Simulation summary

According to HSE06, the (110) surface of Ti2Ni2AlBi in I-42d (6.2 Å film) has a theoretical bandgap of 0.0 eV.

At the PBEsol level, SrTeF₆ in C2/m shows a formation energy of -2.8 eV per atom.

At the r²SCAN level, a neutral missing Te atom (v_Te) (site 1 of 2) in La₈Ge₃AsTe₄ in R3̄m (32-atom cell) shows a near-Fermi-level density of states (DOS, window half-width ≈ 0.4 eV) of 0.363 states/eV per atom.

According to SevenNet-l3i5 (machine-learned potential), a neutral missing Sc atom (v_Sc) (site 1 of 2) in ordered ScTa₀.₅Nb₀.₅O₄ in C2 (24-atom cell, from the pure elements) has a formation enthalpy of 13.0 eV.